formula & symmetry & method & remark & heat of formation [eV per atom] \\
\hline
rhombohedral Cu$_2$Co$_3$ & R$\bar{3}$m & GGA-PBEsol & - & 0.06 \\
Ba4CoCuSi6 & Fmm2 & r²SCAN & - & -0.43 \\
tetragonal PdPt$_5$Nb$_4$ & P4/mmm & DFT-LDA & doubtful: it includes the strain energy of another functional's geometry & -0.57 \\
orthorhombic Li$_3$PtNb$_2$ & Pmm2 & SCAN & doubtful: it includes the strain energy of another functional's geometry & 0.06 \\
rhombohedral Ga$_5$NAs$_3$Bi & R3m & GGA-PBEsol & - & -0.05 \\
rhombohedral CuAsS$_2$ & R3m & MACE-MPA-0 (machine-learned potential) & - & -0.04 \\
rhombohedral GaMoO$_2$ & R$\bar{3}$m & GGA-PBEsol & - & -1.45 \\
monoclinic RuBC & P2$_1$/m & MACE-MPA-0 (machine-learned potential) & - & 0.28 \\
Y3Sb2Bi & P-3m1 & r²SCAN & - & -1.32 \\
tetragonal AgRaSCl & P4/nmm & GGA-PBEsol & - & -1.41 \\
Ga3AlPSb3 & R3m & GGA-PBEsol & - & -0.14 \\
CuIn4GaO8 & F-43m & GGA-PBEsol & - & -1.47 \\